Calculated properties

| Compound | Space group | Theory | Calculated least direct gap [eV] | Calculated band gap with spin-orbit coupling [eV] |
|---|---|---|---|---|
| Cs3Li2MgPSeS | No. 129 | hybrid DFT (HSE06) | 2.14 | 2.11 |